Calculations on the band of the Si-H stretch of SiH bonded to Ge and two Si (one mode per cell) at the reacting site after the step SiH2Cl2(g) → SiH2Cl* + Cl* (at two bonded surface atoms (bare Ge and bare Ge)) on otherwise H-passivated (110) surface of Si (1.3 nm² cell) with r²SCAN+rVV10 (remark: the product may have lower forms) yield a harmonic wavenumber of 2170 cm-1, an anharmonic wavenumber (Morse estimate) of 2091 cm-1 and a harmonic wavenumber with D in place of H of 1561 cm-1.
Calculations on the band of the antisymmetric C-H stretch of CH2 bonded to C and N (mixed with the symmetric C-H stretch of CH3 bonded to C; the higher in wavenumber of 2 such; one mode per cell) at the reacting site after the step O-H* + Hf(NEtMe)4 → O-Hf(NEtMe)3* + HNEtMe on α-cristobalite SiO2(101) slab bearing 4.9 single silanols (≡Si-OH) per square nanometer of surface (1.6 nm² cell) with r²SCAN+rVV10 (remark: such values missed their lab check in r2SCAN+rVV10; the product may have lower forms) yield a harmonic wavenumber of 3016 cm-1 and an anharmonic wavenumber (Morse estimate) of 2884 cm-1.